Compound	Case	Theory	Remark	¹⁷O quadrupole coupling C_Q (eQV_zz/h) [MHz]	EFG asymmetry parameter η
InGaZnO4 in the amorphous state	O atom (bonded to 2 In, 1 Ga and 1 Zn; 2.50 Å from the defect) at an O vacancy holding two H (charge 0; as two H on metals; the missing O was bonded to 2 In, 1 Ga and 1 Zn; nearest metals Ga at 2.1 Å, In at 2.2 Å, Zn at 2.3 Å, In at 2.5 Å and Zn at 3.2 Å)	DFT (r2SCAN)	such values missed their lab check; a learned potential made the glass	-0.94	0.36